Computed values

Compound & Symmetry & Functional & Remark & Direct optical absorption onset E_onset at 1 μm⁻¹ [eV] & Calculated optical absorption onset relative to Eg [eV] & Direct optical absorption onset E_onset at 10 μm⁻¹ [eV] & α_dir(589 nm) [per μm] & Ideal solar conversion efficiency of a 0.5 micron thick PV cell without phonon-assisted absorption [%] \\
\hline
C11H11ClN2O6S & P-1 & r2SCAN+rVV10 shifted to the HSE06 gap & - & 4.40 & 0.16 & 4.49 & 0.00 & 0.0 \\
Na3Y2BiSe6 & C2/m & r2SCAN+rVV10 shifted to the HSE06 gap & - & 3.55 & 0.39 & 3.65 & 0.00 & 1.0 \\
hexagonal barium zirconium silicate & #188 & r2SCAN shifted to the HSE06 gap & - & 6.61 & 0.09 & 7.09 & 0.00 & 0.0 \\
tetragonal Tl₂CaF₄ & #139 & r2SCAN shifted to the HSE06 gap & - & 5.09 & 0.07 & 5.16 & 0.00 & 0.0 \\
orthorhombic Ba₃H₅I & #63 & r2SCAN shifted to the HSE06 gap & - & 3.77 & 0.30 & 4.14 & 0.00 & 0.4 \\
monoclinic TlUO₃F & #11 & r2SCAN shifted to the HSE06 gap & - & 3.67 & 0.04 & 4.12 & 0.00 & 0.6 \\
monoclinic SrSF & #12 & r2SCAN shifted to the HSE06 gap & - & 4.00 & 0.07 & 4.36 & 0.00 & 0.0 \\
monoclinic KGW & #15 & r2SCAN shifted to the HSE06 gap & - & 4.75 & 0.08 & 5.13 & 0.00 & 0.0 \\
trigonal BaZrV₂O₈ & #164 & r2SCAN shifted to the HSE06 gap & - & 4.81 & 0.25 & 4.90 & 0.00 & 0.0 \\
trigonal NaLiCeF₆ & #163 & r2SCAN shifted to the HSE06 gap & - & 5.54 & 0.21 & 5.74 & 0.00 & 0.0 \\
CdCrPa2O8 & I-4 & r2SCAN shifted to the HSE06 gap & - & 3.48 & 0.09 & 3.59 & 0.00 & 1.3 \\
monoclinic Rb₃PmF₆ & #14 & r2SCAN shifted to the HSE06 gap & 4f levels left out & 8.35 & 0.05 & 9.42 & 0.00 & 0.0 \\
orthorhombic distrontium cerate & #55 & r2SCAN shifted to the HSE06 gap & - & 4.28 & 0.10 & 4.90 & 0.00 & 0.0 \\
triclinic ZnFeP₂O₇ & #2 & r2SCAN+U shifted to the HSE06 gap & - & 4.56 & 0.65 & 6.58 & 0.00 & 0.0 \\
C15H13ClN4O4 & P-1 & r2SCAN+rVV10 shifted to the HSE06 gap & - & 3.71 & 0.08 & 3.86 & 0.00 & 0.5 \\
AlBr2Cl & Amm2 & r2SCAN+rVV10 shifted to the HSE06 gap & - & 5.69 & 1.36 & 6.31 & 0.00 & 0.0 \\
BaCaGa4O8 & Imm2 & r2SCAN shifted to the HSE06 gap & - & 4.98 & 0.05 & 5.52 & 0.00 & 0.0 \\
trigonal RaCaFe₄O₈ & #162 & r2SCAN+U shifted to the HSE06 gap & - & 4.72 & 0.02 & 4.81 & 0.00 & 0.0 \\
triclinic C₆H₁₀N₃O₆PZn & #2 & r2SCAN+rVV10 shifted to the HSE06 gap & - & 6.01 & 0.01 & 6.03 & 0.00 & 0.0 \\
Zr4ON3F5 & P21/c & r2SCAN shifted to the HSE06 gap & - & 3.77 & 0.15 & 4.42 & 0.00 & 0.3 \\
monoclinic C₅H₅BClNO₂ & #14 & r2SCAN+rVV10 shifted to the HSE06 gap & - & 4.97 & 0.05 & 5.03 & 0.00 & 0.0 \\
tetragonal ZnFeI₄ & #82 & r2SCAN+U+rVV10 shifted to the HSE06 gap & - & 3.34 & 0.14 & 3.65 & 0.00 & 2.1 \\
triclinic C₁₆H₂₀F₁₂O₄ & #2 & r2SCAN+rVV10 shifted to the HSE06 gap & - & 8.29 & 0.21 & 8.63 & 0.00 & 0.0 \\
trigonal CsMnRhCl₆ & #149 & r2SCAN+U+rVV10 shifted to the HSE06 gap & - & 3.32 & 0.08 & 3.60 & 0.00 & 2.1 \\
orthorhombic K₂EuBr₄ & #55 & r2SCAN+rVV10 shifted to the HSE06 gap & - & 3.58 & 0.35 & 4.28 & 0.00 & 1.4 \\
Li2MgGeS4 & Pmn21 & r2SCAN shifted to the HSE06 gap & - & 4.06 & 0.20 & 4.55 & 0.00 & 0.0 \\
RaIF & P4/nmm & r2SCAN shifted to the HSE06 gap + SOC & - & 5.30 & 0.46 & 6.00 & 0.00 & 0.0 \\
RbScGeCl6 & P312 & r2SCAN+rVV10 shifted to the HSE06 gap & - & 4.36 & 0.02 & 4.36 & 0.00 & 0.0 \\
orthorhombic NaMoO₂(AsO₄) & #29 & r2SCAN shifted to the HSE06 gap & - & 4.40 & 0.18 & 4.82 & 0.00 & 0.0 \\
monoclinic K₂SiS₄ & #12 & r2SCAN+rVV10 shifted to the HSE06 gap & - & 3.95 & 0.54 & 4.14 & 0.00 & 0.2 \\
triclinic LAO & #2 & r2SCAN shifted to the HSE06 gap & - & 6.28 & 0.26 & 6.56 & 0.00 & 0.0 \\
monoclinic C₁₃H₁₃BrN₂O₅ & #4 & r2SCAN+rVV10 shifted to the HSE06 gap & - & 3.39 & 0.03 & 4.82 & 0.00 & 0.6 \\